| crystal | space group | system | theory | result |
|---|---|---|---|---|
| TaTlS<sub>3</sub> | #62 | - | r2SCAN | shear elastic modulus 17 GPa; Young modulus 44 GPa |
| ZnSc<sub>2</sub>N | #63 | - | r2SCAN | average volume per atom 15.1 Å³/atom |
| V<sub>4</sub>Al<sub>2</sub>O<sub>9</sub> | #15 | - | r2SCAN+U | formation energy of a surface O vacancy 5.09 eV |
| ZrMgN<sub>2</sub> | #141 | - | HSE06 | HSE06 bulk modulus 202 GPa; G<sub>HSE06</sub> 145 GPa; modulus of elasticity (HSE06) 351 GPa |
| SrBe3O4 | P-62c | - | r2SCAN+rVV10 | electron effective mass for density of states calculations 0.51 m₀; DOS effective mass m<sub>d</sub>* for holes 3.22 m₀; closest approach in energy of the next band to the lowest conduction band in the vicinity of the CBM 0.58 eV; lightest principal electron mass 0.48 m₀; electron effective mass in the heaviest direction 0.60 m₀; energy separation between the CBM and the opposite-spin conduction band edge 0.00 eV |
| Sr5Ga6O14 | P21/c | interstitial Ni | the study of a defect (r2SCAN, against HSE06's band edges) | E<sub>f</sub>(defect) at E<sub>F</sub> = (E<sub>V</sub> + E<sub>C</sub>)/2 for the most favorable chemical potentials 1.76 eV; midgap interstitial formation energy E<sub>form</sub> relative to the elemental phase 1.76 eV |
| ZnCoF6 | R-3 | - | HSE06 | magnetic moment 0.00 μ_B/atom |
| Ga<sub>4</sub>Ru<sub>4</sub>Ca<sub>3</sub> | #217 | - | r2SCAN | elongation of the Wulff polyhedron 1; flatness of the Wulff construction 1; average surface energy γ<sub>avg</sub> of the Wulff particle 1.43 J m⁻²; formation energy E<sub>f</sub> of 5 nm NPs -0.157 eV per atom; Wulff shape sphericity Ψ 0.98; {100} Wulff area fraction 0.0 % |
| In<sub>2</sub>IrBa(112) | #63 | - | r2SCAN | surface formation energy 0.75 J m⁻² |
| Pd13Al2 | P-1 | (1-21) surface | r2SCAN | E<sub>vac</sub> − E<sub>F</sub> 5.04 eV |
| chalcopyrite CuInSe2 | I-42d | (111) surface | r2SCAN+rVV10 | surface formation energy 0.65 J m⁻² |
| ScCu4In | F-43m | - | r2SCAN | shear elastic modulus 68 GPa; Young modulus 173 GPa |